When the reaction TaF<sub>2</sub>(g) + e⁻ → TaF⁺(g) + F⁻(g) + e⁻ is calculated with CCSD(T)//ωB97X-D3(BJ) (remark: not checked against measurements; a ground state's spin is unsure), the thermochemical threshold energy at 0 K is 10.83 eV.

When the gas-phase ion-pair formation e⁻ + ZnMe(SH) → ZnMe⁺ + SH⁻ + e⁻ is calculated with B2GP-PLYP-D3(BJ)//ωB97X-D3(BJ) (remark: not checked against measurements), the thermochemical threshold energy at 0 K is 8.70 eV.

When the gas-phase dissociative ionization e⁻ + SeH(vinyl) → Se(vinyl)⁺ (rearranged) + H + 2 e⁻ is calculated with CCSD(T)//ωB97X-D3(BJ) (remark: not checked against measurements; a ground state's spin is unsure), the thermochemical threshold energy at 0 K is 11.56 eV.

When the gas-phase dissociative electron attachment e⁻ + SiMe(OH)3 → Si(OH)3⁻ + CH3 is calculated with r2SCAN-D4//ωB97X-D3(BJ) (remark: not checked against measurements), the thermochemical threshold energy at 0 K is 2.70 eV.

We ran PBE0-D3(BJ)//ωB97X-D3(BJ) on the gas-phase dissociative electron attachment e⁻ + As(tBu)Cl2 → AsCl2⁻ + tBu (remark: not checked against measurements; a ground state's spin is unsure) and found that its thermochemical threshold energy at 0 K is 0.69 eV.

We ran PBE0-D3(BJ)//ωB97X-D3(BJ) on the gas-phase ion-pair formation e⁻ + NiCp(allyl) → Ni(allyl)⁺ + Cp⁻ + e⁻ (remark: not checked against measurements) and found that its thermochemical threshold energy at 0 K is 8.77 eV.

We ran B2GP-PLYP-D3(BJ)//ωB97X-D3(BJ) on the reaction SbO<sub>2</sub>(g) + e⁻ → SbO(g) + O⁻(g) (remark: not checked against measurements) and found that its thermochemical threshold energy at 0 K is 1.51 eV.

We ran ωB97M-V//ωB97X-D3(BJ) on the gas-phase dissociative electron attachment e⁻ + TaCl5(SMe2) → TaCl4(SMe2) + Cl⁻ (remark: not checked against measurements) and found that its thermochemical threshold energy at 0 K is -0.08 eV.

We ran PBE0-D3(BJ)//ωB97X-D3(BJ) on the reaction Ga(SiH<sub>3</sub>)<sub>2</sub>(g) + e⁻ → Ga(SiH<sub>3</sub>)(g) + SiH<sub>3</sub>⁻(g) (remark: not checked against measurements) and found that its thermochemical threshold energy at 0 K is 0.20 eV.

We ran PBE0-D3(BJ)//ωB97X-D3(BJ) on the BBr<sub>2</sub>⁺ + Br + 2e⁻ channel in electron ionization of gaseous BBr<sub>3</sub> (remark: not checked against measurements) and found that its thermochemical threshold energy at 0 K is 11.41 eV.

We ran ωB97M-V//ωB97X-D3(BJ) on the gas-phase dissociative ionization e⁻ + SiI(OMe)3 → Si(OMe)3⁺ + I + 2 e⁻ (remark: not checked against measurements) and found that its thermochemical threshold energy at 0 K is 9.57 eV.

We ran PBE0-D3(BJ)//ωB97X-D3(BJ) on the gas-phase dissociative electron attachment e⁻ + Ga(Me-amd) → Ga + Me-amd⁻ (Me-amd: N,N'-dimethylacetamidinato) (remark: not checked against measurements) and found that its thermochemical threshold energy at 0 K is 1.99 eV.

When the gas-phase dissociative electron attachment e⁻ + Sn(hmds)2 → Sn(hmds) + hmds⁻ (hmds: bis(trimethylsilyl)amido) is calculated with ωB97M-V//ωB97X-D3(BJ) (remark: not checked against measurements), the thermochemical threshold energy at 0 K is 0.79 eV.

We ran ωB97M-V//ωB97X-D3(BJ) on the electron-induced loss of a singly charged hydrogen cation from gas-phase LuH<sub>3</sub> leaving neutral LuH<sub>2</sub> and 2 free electrons (remark: not checked against measurements) and found that its thermochemical threshold energy at 0 K is 16.59 eV.

We ran PBE0-D3(BJ)//ωB97X-D3(BJ) on the gas-phase dissociative electron attachment e⁻ + SiF3(SMe) → SiF2(SMe)⁻ + F (remark: not checked against measurements) and found that its thermochemical threshold energy at 0 K is 4.50 eV.

When the gas-phase dissociative ionization e⁻ + BMe3(PH3) → BMe3⁺ + PH3 + 2 e⁻ is calculated with r2SCAN-D4//ωB97X-D3(BJ) (remark: not checked against measurements), the thermochemical threshold energy at 0 K is 9.55 eV.

We ran PBE0-D3(BJ)//ωB97X-D3(BJ) on the gas-phase dissociative ionization e⁻ + Ta(NEt2) → Ta + NEt2⁺ (rearranged) + 2 e⁻ (remark: not checked against measurements; an atom's spin-orbit lowering may be too small) and found that its thermochemical threshold energy at 0 K is 8.69 eV.

We ran r2SCAN-D4//ωB97X-D3(BJ) on the gas-phase ion-pair formation e⁻ + Ti(O)H → TiO⁺ + H⁻ + e⁻ (remark: not checked against measurements) and found that its thermochemical threshold energy at 0 K is 8.72 eV.

When the gas-phase electron-impact dissociative ionization Mo(C<sub>6</sub>H<sub>6</sub>)(CO) + e⁻ → C<sub>6</sub>H<sub>6</sub>⁺ + Mo(CO) + 2e⁻ is calculated with r2SCAN-D4//ωB97X-D3(BJ) (remark: not checked against measurements; the double hybrid and the other functionals disagree), the thermochemical threshold energy at 0 K is 11.49 eV.

We ran PBE0-D3(BJ)//ωB97X-D3(BJ) on the gas-phase electron-impact dissociative ionization WF<sub>3</sub>(OH) + e⁻ → OH⁺ + WF<sub>3</sub> + 2e⁻ (remark: not checked against measurements; a ground state's spin is unsure) and found that its thermochemical threshold energy at 0 K is 17.32 eV.

We ran r2SCAN-D4//ωB97X-D3(BJ) on the reaction GeH<sub>3</sub>(NCO)(g) + e⁻ → GeH<sub>2</sub>(NCO)(g) + H⁻(g) (remark: not checked against measurements) and found that its thermochemical threshold energy at 0 K is 2.71 eV.

When the gas-phase dissociative ionization e⁻ + SH(NEtMe) → S(NEtMe) + H⁺ + 2 e⁻ is calculated with CCSD(T)//ωB97X-D3(BJ) (remark: not checked against measurements), the thermochemical threshold energy at 0 K is 16.54 eV.

We ran r2SCAN-D4//ωB97X-D3(BJ) on the gas-phase DEA channel HCNH + e⁻ → NH⁻ + CH (parent molecule: iminomethyl radical) (remark: not checked against measurements) and found that its thermochemical threshold energy at 0 K is 6.83 eV.

When the gas-phase dissociative ionization e⁻ + TiCl(OEt) → TiCl + OEt⁺ (rearranged) + 2 e⁻ is calculated with ωB97M-V//ωB97X-D3(BJ) (remark: not checked against measurements; unsure, as CCSD(T) disagrees), the thermochemical threshold energy at 0 K is 11.00 eV.